DFT results

Compound  System  Functional  Remark  Result
interstitial O2 in amorphous InGaZnO_x (In:Ga:Zn = 1:2:1)  charge -2, as a peroxide ion, with O bonded to Ga at 2.05 Å, In at 2.29 Å, and O bonded to Ga at 1.95 Å, Ga at 2.14 Å  r2SCAN  a learned potential made the glass  O-O bond length 1.472 Å; highest harmonic wavenumber of the defect's atoms, with the host held 879 cm-1; mean Bader charge of that O -0.71 e
alpha-cristobalite SiO2 (101) surface carrying 4.9 × 10¹⁴ single silanols/cm²  band of the antisymmetric C-H stretch of CH3 bonded to Ga (4 modes per cell) at the reacting site after the step O-H* + GaMe3 → O-GaMe2* + CH4, slab model with a cell area of 1.6 nm²  PBEsol  not checked against measurements; the product may have lower forms; rough, from few k-points  infrared intensity (per cell, summed over both in-plane directions) 15 km/mol
reaction InH(NH2)(g) + e⁻ → InH⁻(g) + NH2(g)  -  r2SCAN-D4//ωB97X-D3(BJ)  not checked against measurements  thermochemical threshold energy at 0 K 1.24 eV
Co at the Σ7 (321)[-111] symmetric tilt grain boundary in bcc W  substituting for W, 5.32 solute atoms per nm²  PBEsol + Landauer transport  the same calculation in r2SCAN missed its lab check on pure metals' clean boundaries; the solute changed the boundary's structure; what a magnetic solute adds depends strongly on the functional; the functionals differ on the solute's moment; may not be converged; its magnetic state is unsure  specific resistance of one spin channel alone (spin up) 2.96 fΩ m²; specific resistance of one spin channel alone (spin down) 2.96 fΩ m²
amorphous Si28B6P4O75 (BPSG, 3 B : 2 P : 14 Si)  one N2 molecule, most stable site in a single supercell, center 2.82 Å from the nearest unperturbed host atom, shortest guest–host distance d(N–O) = 2.91 Å, static  r2SCAN+rVV10  the glass is a bond-switching model  harmonic wavenumber of the guest with the glass held still (highest mode) 2500 cm-1; harmonic wavenumber of the guest with the glass held still (2nd highest mode) 150 cm-1; harmonic wavenumber of the guest with the glass held still (3rd highest mode) 110 cm-1; harmonic wavenumber of the guest with the glass held still (4th highest mode) 100 cm-1; harmonic wavenumber of the guest with the glass held still (5th highest mode) 70 cm-1; harmonic wavenumber of the guest with the glass held still (6th highest mode) 60 cm-1
vacancy-compensated Ba-doped Pca2₁ HfO2, Ba on 6.25% of cation sites and vacancies on 3.12% of O sites  (001) film, in-plane biaxial strain 0%, a single quasi-random Hf30Ba2O62 configuration  LDA  not checked against measurements  mean static permittivity (at fixed strain) 21.7; static permittivity normal to the film (at fixed strain) 22.9; mean optical permittivity 5.11; static permittivity along the long axis a (at fixed strain) 20.0; static permittivity along b (at fixed strain) 22.2; static permittivity along the polar axis c (at fixed strain) 22.9
hydroxylated rutile SnO2(110), with 4.7 terminal OH and 4.7 bridging OH per nm², after replacing 2.3 OH per nm² by Cl  reaction OH(surface) + 1/2 Cl2(g) → Cl(surface) + 1/2 O2(g) + 1/2 H2(g), in-plane supercell area: 1.29 nm2  HSE06//r2SCAN+rVV10  not checked against measurements; sensitive to the slab's thickness  mean reaction energy (from zero up to this coverage) 1.29 eV
reaction CO* → C* + O* on Ir(111) precovered with 3.9 CH per nm²  periodic surface cell of 1.03 square nanometres  optB88-vdW//rev-vdW-DF2  not checked against measurements  reaction energy (each species adsorbed separately) 1.78 eV
bare AlN(10-10)  C atom (bonded to H and 2 C; C-C 1.39 Å) of intact adsorbed pyridine, coverage 1.08 per nm²  r2SCAN on r2SCAN+rVV10 geometries  less sure, as electrons probably drifted into a level that the hole pulls down  Bader charge of C (with the core hole, counting its charge) -1.21 e; adsorbate's gain of Bader electrons with the core hole (which overstates the charge transfer) 0.40
amorphous In-Ga-Zn oxide (In:Ga:Zn = 5:1:3)  O atom (neighbours Ga at 1.84 Å (which has 4 O), In at 2.09 Å (5 O), In at 2.14 Å (6 O)), defect-free, quenched sample 2  r2SCAN  not checked against measurements; a learned potential made the glass  initial-state O 1s binding-energy shift (relative to its element's mean in the defect-free film) 0.13 eV
Ti(CH3C(CH3)O) adsorbate on the TiN(100) slab with a terminating layer of N and Ti  -  rev-vdW-DF2  -  C-O bond length within the adsorbate 1.44 Å
monoclinic Hf0.75Zr0.25O2 (P21/c) with uncompensated O vacancies on 1.56% of O sites  σ = 0, single SQS configuration, Hf24Zr8O63  PBEsol  not checked against measurements  energy relative to the polar Pca21 phase -52.1 meV per formula unit